Calculated properties

* alpha-quartz silica, point defect Agᵢ, lowest formation energy configuration for each q: r2SCAN meta-GGA (remark: one charge would lose its carrier to a band; not checked against measurements) transition level above valence band (+2/+1) -0.39 eV, pressure coefficient of the transition level's height above the valence band (+2/+1) 59 meV/GPa, pressure coefficient of the transition level's depth below the conduction band (+2/+1) 34 meV/GPa
* F-terminated m-HfO₂(-111) (18.3 F nm⁻²), surface O atom (bonded to 3 Hf; 3.3 Å below the adsorbate-free surface's top heavy atom; one of 2 alike) beside intact adsorbed Hf(NMe2)4, coverage = 0.76/nm2: HSE06 ΔSCF on r²SCAN+rVV10 geometries (remark: its lab check passed, but had no case like this; the surface is metastable, as it has a lower form; a bond of the surface opens) core-level O 1s binding energy (from the vacuum level of the adsorbate-free surface, calibrated to one measured line) 537.62 eV, core-level O 1s binding-energy shift (relative to the substrate's own line) -0.32 eV
* Σ15 (5-12)[11-2] symmetric tilt grain boundary in CsCl-type NiAl: PBEsol + Landauer transport (remark: the same calculation in r2SCAN missed its lab check on pure metals' clean boundaries) specific resistance 0.531 fΩ m², mean electron reflection probability 35.1 %, Landauer conductance per area 0.6606 ×10¹⁵ S/m²
* interstitial H near the interface of amorphous HfO2 on amorphous InGa3Zn2O8, 6.0 Å into the amorphous HfO2 from interface 2, bonded to 1 O at charge +1, bonded to 2 Hf at charge -1: HSE06 hybrid DFT (remark: one site in one model) net spin moment (charge state -1) 0.00 μB, length of the H atom's shortest bond, to Hf (charge state -1) 1.94 Å, intrinsic atomic orbital (IAO) charge of the H atom (charge state -1) -0.28 e
* Mo(C₂H₅)F₄(a) → Mo(C₂H₄)F₄(a) + H(a) on the Mo(110) facet: harmonic transition-state theory on RPBE//rev-vdW-DF2 log10 of the forward rate constant in s⁻¹ (200 °C) 7.9, log10 of the forward rate constant in s⁻¹ (300 °C) 8.8, log10 of the forward rate constant in s⁻¹ (400 °C) 9.4, log10 of the backward rate constant in s⁻¹ (300 °C, per site at unit coverages) 2.5
* amorphous In-Ga-Zn-O (In:Ga:Zn = 2:1:2), O atom (bonded to 2 In, 1 Ga and 1 Zn; 3.86 Å from the defect) at an O vacancy holding one H (charge -1; as H on metal; the missing O was bonded to 3 In and 1 Ga; nearest metals Ga at 1.6 Å, In at 2.2 Å, In at 2.4 Å, In at 2.5 Å and Ga at 3.4 Å): r2SCAN meta-GGA (remark: such values missed their lab check; a learned potential made the glass; it may ionize in a larger cell; metals trap two of the electrons, and in HSE06 such forms are almost never as stable as charge +1; includes a lasting rearrangement of the glass) quadrupole coupling C_Q of ¹⁷O 0.91 MHz, field-gradient asymmetry η 0.78
* loss of H⁺ from the neutral complex [HfF(OH)₃(H₂O)₃] to give [HfF(OH)₄(H₂O)₂]⁻ in water: ωB97M-V/SMD//B3LYP-D4 with 12 explicit outer waters (remark: this method missed its lab check; the method's mean absolute error on like measurements is 1.6 log units) pKa at 25 °C 9.0, standard Gibbs energy of reaction at 25 °C 51.1 kJ/mol
* freestanding 10-cation-layer (010) slab cleaved from bulk C2/m β-Ga₂O₃, Miller indices referred to a 12.2 × 3.0 × 5.8 Å cell, under +2% biaxial strain, clean surfaces: r²SCAN on r²SCAN+rVV10 geometries (remark: not checked against measurements) surface energy (mean of both faces, relative to the equally strained crystal) 1.50 J/m², energy relative to the bulk β (C2/m) phase without strain 354.7 meV per cation, energy of the equally strained crystal that it was cut from relative to the bulk β (C2/m) phase without strain 18.1 meV per cation, magnitude of the difference between its faces' vacuum levels 0.00 eV
* aqueous oxidation of the Ge-Ge bond of Ge(GeH3)(OH)2-GeH3 (a cluster model of germanium) by peracetic acid with HF, 3 additional explicit water molecules, 1 M preassociated etchant, stepwise oxidation: ωB97M-V/SMD//B3LYP-D4 (remark: this method missed its lab check) Gibbs energy of the reactant complex relative to the separated reactants (25 °C) 8.7 kJ/mol, Gibbs energy of the intermediate relative to the separated reactants (adduct, 25 °C) 20.7 kJ/mol, Gibbs energy of the product complex relative to the separated reactants (25 °C) -370.6 kJ/mol
* zinc-blende InP (F-43m), Pb on In's site: DD-RSH-CAM (remark: a lower state may be missing; a further charge may be stable; this method missed its lab check) highest stable charge 1 e, lowest stable charge 0.00 e
* Zn single atom on pristine 1H-phase MoS₂ monolayer, free-standing: rev-vdW-DF2 on r²SCAN+rVV10 geometries (remark: not checked against measurements) barrier to pass through the sheet from where it lands 5.67 eV
* gaseous tris(acetylacetonato)gallium (Ga(acac)3), C atom (bonded to 3 H and C; one of 6 alike), molecule in vacuo: r²SCAN ΔSCF on r²SCAN+rVV10 geometries (remark: its lab check passed, but lacked some of these elements) core-level C 1s binding energy (from the vacuum level, calibrated to one measured line) 290.43 eV, core-level C 1s binding-energy shift (relative to C bonded to 4 H in gaseous CH4) -0.41 eV, initial-state part of the C 1s shift (relative to C bonded to 4 H in gaseous CH4) 0.42 eV, final-state (screening) part of the C 1s shift (relative to C bonded to 4 H in gaseous CH4) -0.83 eV
* BCl₃_ads on ruthenium (0001): r²SCAN+rVV10//rev-vdW-DF2 (remark: the same calculation in rev-vdW-DF2 missed its lab check) adsorption energy (negative if bound) -2.03 eV, formation energy (against HCl(g), BH3(g) and H2(g)) -4.44 eV
* SiH4 adsorbed on Si(111), with one F on each top Si atom, coverage 0.87 per nm², intact: r²SCAN+rVV10 (remark: an idealized termination) shortest nonbonded distance from adsorbate Si to surface F 3.25 Å, largest change in Si-H bond length on adsorption 0.000 Å
* amorphous indium gallium oxide (1:5 In:Ga) with one O replaced by F, O site, first coordination shell in the undefected structure: 3 Ga at 1.83, 1.95, 1.95 Å: r2SCAN meta-GGA (remark: a learned potential made the glass; not checked against measurements; one site in one model) reaction energy of filling the O vacancy (negative if favourable) (from ½F2, charge 0 when empty and +1 when filled, Fermi level at the conduction band minimum) -5.26 eV, reaction energy of filling the O vacancy (negative if favourable) (from ½F2, charge +2 when empty and +1 when filled, Fermi level at the conduction band minimum) -4.82 eV
* a parallel bilayer of CdBr2 on InSe midway between AbbA BcA and AbbA CaB stacking, sites lettered from the bottom, anions in capitals, strained to a common lattice: optB86b-vdW (remark: not checked against measurements; sensitive to the choice of valence shells) energy relative to AbbA BcA stacking 15.85 meV per unit cell, interlayer spacing between the facing atomic planes 3.236 Å
* wurtzite Al0.83Sc0.17N with Ga on 33.3% of the cation sites, stress-free, one quasi-random Al24Ga16Sc8N48 cell: HSE06 hybrid DFT (remark: the same calculation in r2SCAN+rVV10 missed its lab check) optical permittivity perpendicular to c 4.76, optical permittivity along c 4.92
* first intermediate in the aqueous cleavage of the Ge-O bond of Ge(OH)F2-OGe(OH)3 (a cluster model of GeO2) by H2O2 (keeping its O-O bond), 3 further explicit waters, etchant at 1 mol/L, associative path; at this point: adduct: ωB97M-V/SMD//B3LYP-D4 Ge-O Wiberg bond order (bond to the leaving group) 0.74, intrinsic atomic orbital charge on the central Ge 1.84 e, intrinsic atomic orbital charge on the leaving O -0.94 e
* the gas-phase ion-pair formation e⁻ + NiOI → NiI⁺ + O⁻ + e⁻: ωB97M-V//ωB97X-D3(BJ) (remark: not checked against measurements; unsure, as CCSD(T) disagrees; a ground state's spin is unsure) thermochemical threshold energy at 0 K 10.08 eV
* gas-phase dissociation W(vinyl)F5 → W(vinyl)F4 + F: B2GP-PLYP-D3(BJ)//ωB97X-D3(BJ) (remark: not checked against measurements) bond dissociation energy at 0 K 4.17 eV
* complexation reaction [Ga(H₂O)₆]³⁺ + H₂P₂O₇²⁻ = [Ga(H₂P₂O₇)(H₂O)₄]⁺ + 2 H₂O in water, ligand, in any protonation state: pyrophosphate: PBE0-D3(BJ)/SMD//B3LYP-D4 with no outer waters (remark: the same calculation in ωB97M-V/SMD missed its lab check; the method's mean absolute error on like measurements is 8.8 log units) log10 of the binding constant at 25 °C 21.3
* the gas-phase reaction Zr(N(CH3)2)4 + SiH(NH2)3 → ZrH(N(CH3)2)3 + Si(NH2)3(N(CH3)2), second reactant: a molecular model of a hydride on nitride; surface modeled: silicon nitride: PW6B95-D3(BJ)//ωB97X-D3(BJ) (remark: not checked against measurements) reaction enthalpy at 298 K 24.5 kJ/mol
* N on O's site in amorphous InGaZnO4 of low density (5.53 g/cm³): HISS (remark: a learned potential made the glass; not checked against measurements, and a related check on crystals missed) standard deviation over sites of the transition level (+1/-1) 0.33 eV, standard deviation over sites of the transition level above valence band (+1/-1) 0.38 eV
* cleavage of the CH₂I–CH₃ bond in gas-phase C₂H₅I, parent molecule: iodoethane: CCSD(T)//ωB97X-D3(BJ) (remark: not checked against measurements) bond dissociation energy at 0 K 3.77 eV
* zinc-blende gallium phosphide (F-43m, #216), point defect Cl(P): r2SCAN meta-GGA distance from the Cl atom to its nearest neighbour, Ga (charge +2) 2.61 Å, displacement of the Cl atom from the lattice site (charge +2) 0.07 Å, distance from the Cl atom to its nearest neighbour, Ga (charge +1) 2.54 Å, displacement of the Cl atom from the lattice site (charge +1) 0.15 Å, distance from the Cl atom to its nearest neighbour, Ga (charge 0) 2.36 Å, displacement of the Cl atom from the lattice site (charge 0) 0.98 Å
* Sn solute at the Σ3 (112)[1-10] STGB in fcc Rh, 1 solute atom per 0.71 nm²: RPBE (remark: the same calculation in r2SCAN missed its lab check) segregation energy from a substitutional site in bulk Rh (negative if bound) (most stable site) -0.31 eV
* the first transition state in the aqueous cleavage of the Ga-O bond of Ga(OH)2(H2O)-OZn(OH)(H2O)2 (a cluster model of an oxide of In, Ga, Zn or Sn, such as IGZO or ITO) by oxalic acid, 3 further explicit waters, etchant at 1 mol/L, a path on which the metal first binds the new group; at this point: Ga-O forms: ωB97M-V/SMD//B3LYP-D4 (remark: the vibrations don't confirm a saddle) Ga-O Wiberg bond order (bond to the leaving group) 0.57, intrinsic atomic orbital charge on the central Ga 1.36 e, intrinsic atomic orbital charge on the leaving O -0.95 e, Ga-O Wiberg bond order (forming bond) 0.06
* o-HfO₂:Si (Pca2₁, 12.5% of cations) with the dopants filling successive neighbouring cation planes stacked along [100], 0 GPa, relaxed Hf₂₈Si₄O₆₄ supercell, single domain, 1-axis on the long axis, 3-axis on the polarization vector as defined from cubic fluorite: r2SCAN meta-GGA (remark: not checked against measurements) elastic constant C11 339 GPa, elastic constant C22 389 GPa, elastic constant C33 389 GPa, elastic constant C23 142 GPa, elastic constant C13 104 GPa, elastic constant C12 140 GPa
* gas-phase ion-pair dissociation e⁻ + VOF → VF⁺ + O⁻ + e⁻: PBE0-D3(BJ)//ωB97X-D3(BJ) (remark: not checked against measurements) thermochemical threshold energy at 0 K 12.27 eV
* GaN (wurtzite), Sr content 16.7% and Ge content 16.7% of cation sites, no applied stress, one SQS realization with cell contents Ga₃₂Sr₈Ge₈N₄₈, uniformly poled (one domain): DFT (PBEsol) (remark: not checked against measurements; linear only in small strains; functionals disagree widely) piezoelectric constant e33 -0.19 C/m²
* adsorbed molybdenum cluster of 6 atoms on single-layer MoTe₂, most stable configuration found, no reaction with the surface: HSE06+D3(BJ)//r²SCAN+rVV10 (remark: the same calculation in r2SCAN+rVV10 missed its lab check; an atom lies within the surface; includes the cost of raising sunken adatoms to the surface; rests on an intact structure that is metastable against reacting with the surface; the program warned about an electronic state) binding energy per atom against isolated adatoms (positive if bound) -0.57 eV
* the reaction SiCl3CH3* → SiCl2CH3* + Cl* on Co/Si-terminated CoSi(100): harmonic transition-state theory on r²SCAN+rVV10//rev-vdW-DF2 (remark: the same calculation in rev-vdW-DF2 missed its lab check on barriers; an adsorbed state has a lower form, perhaps behind a barrier; DFT didn't follow the whole path; the slab's lower magnetic state isn't used) log10 of the forward rate constant in s⁻¹ (200 °C) 8.9, log10 of the forward rate constant in s⁻¹ (300 °C) 9.5, log10 of the forward rate constant in s⁻¹ (400 °C) 10.0